Q: What does r²SCAN give for behierite (tantalum borate) (temperature: 300, grain: 1000)?
A: The κ<sub>L</sub>,c(300 K) from DFT (r2SCAN) + phonon BTE is 52.11 W/(m K).

Q: What does r²SCAN give for Tl<sub>2</sub>ZnSnS<sub>4</sub> (I-42m)?
A: The formation energy is -0.60 eV/atom.